Simulation summary

Crystal; Case; Theory; Remark; Upper bound on log10(k∞/s⁻¹) at 200 °C; Upper bound on log10(k∞/s⁻¹) at 300 °C; Upper bound on log10(k∞/s⁻¹) at 400 °C
gas-phase reaction TiF4(py) → TiF4 + pyridine; py: pyridine; a collision-limit estimate on ωB97M(2)//PBE0-D3(BJ); not checked against measurements; 8.3; 9.9; 11.0
gas-phase reaction Ir(iPr-amd)(C2H4)2 → Ir(iPr-amd)(C2H4) + C2H4; iPr-amd: N,N'-diisopropylacetamidinato; a collision-limit estimate on PBE0-D3(BJ); not checked against measurements; -2.5; 1.3; 4.0
gas-phase reaction HfCl2(NH2)2 → HfCl2(NH2) + NH2; -; a collision-limit estimate on PBE0-D3(BJ); not checked against measurements; -29.6; -21.4; -15.6
gas-phase reaction LaCl2(NH2) → LaCl2 + NH2; -; a collision-limit estimate on r2SCAN-D4//PBE0-D3(BJ); not checked against measurements; -26.4; -18.8; -13.4